Crystal & Space group & Method & Result \\
\hline
Zr₆MoZn & I4/mmm & DFT-r2SCAN & CIELAB lightness 81; a* value 1; CIELAB b* (+ yellow, − blue) 4; C* 4 \\
MgTi₈O₁₆ & P1 & r2SCAN+U & electron effective mass m* 2.50 mₑ \\
YCo₂B₂ & C2/c & DFT-r2SCAN & formation enthalpy -0.4 eV per atom \\
Yb₂Pd₆In₁₃ & C2/m & DFT-r2SCAN & real permittivity ε′ at 633 nm -11; Im(ε) at 633 nm 24 \\